First-principles data

Task: estimate the r2SCAN on HSE06 geometries result for a substitutional vanadium impurity at the silicon site neighboring a substitutional sulfur impurity at the carbon site in 4H-silicon carbide (space group P63mc, #186) (4H polytype, charge +1, spin 1, on the quasi-cubic site of C and the quasi-cubic site of Si, about C3v symmetry, nucleus: Si with 3 C at 1.84 to 1.85 Å and 1 S at 2.18 Å, 3.73 Å from the atom with the most spin, mean of 3 alike) (remark: the isotropic part lacks core polarization).
Answer: Fermi-contact hyperfine coupling a for silicon-29 -8.69 MHz and axial spin-dipolar term b of the ²⁹Si A-tensor (A∥ = a_iso + 2b) -0.96 MHz

Q: What does PBEsol on HSE06 geometries give for Pt on Si's site next to interstitial Li in diamond cubic Si (space group Fd-3m) (charge -1, spin 1, about Cs symmetry, nucleus: Si with 4 Si at 2.36 Å, 5.96 Å from the atom with the most spin, mean of 4 alike) (remark: the ground state is unsure; sensitive to the k-mesh; the isotropic part lacks core polarization)?
A: The Fermi-contact hyperfine coupling a for silicon-29 is -22.5 MHz and the axial spin-dipolar term b of the ²⁹Si A-tensor (A∥ = a_iso + 2b) is -1.35 MHz.

Task: estimate the DD-PBE0 on HSE06 geometries result for a silicon vacancy neighboring a substitutional tin impurity at the germanium site in zincblende SiGe (space group F-43m, #216) (an ordered alloy, charge +1, spin 1/2, about Cs symmetry, nucleus: Si with 4 Ge at 2.39 to 2.42 Å, 6.01 Å from the atom with the most spin, mean of 2 alike) (remark: sensitive to the k-mesh; the isotropic part lacks core polarization).
Answer: Fermi-contact hyperfine coupling a for silicon-29 -2.90 MHz and axial spin-dipolar term b of the ²⁹Si A-tensor (A∥ = a_iso + 2b) -3.04 MHz

Task: estimate the PBEsol on HSE06 geometries result for a substitutional technetium impurity at the silicon site in beta-silicon nitride (charge +2, spin 1/2, about Cs symmetry, nucleus: Si with 4 N at 1.71 to 1.78 Å, 3.05 Å from the atom with the most spin) (remark: the isotropic part lacks core polarization).
Answer: Fermi-contact hyperfine coupling a for silicon-29 -31.0 MHz and axial spin-dipolar term b of the ²⁹Si A-tensor (A∥ = a_iso + 2b) -2.60 MHz